First-principles data

According to PBEsol, Sr$_2$MnZn$_2$As$_2$O$_2$ (No. 139) has a mean spin polarisation of the phonon-limited current of 45 %, a maximum spin polarization of the phonon-limited current over all directions of 70 %, an unsigned mean current spin polarisation with phonon scattering alone of 45 % and a smallest principal value of the phonon-limited resistivity tensor at 300 K of 58.19 uOhm cm.